At the WC level, trigonal NiCo2Al3 (space group P-3m1) shows a net spin moment of 0.16 μB/atom.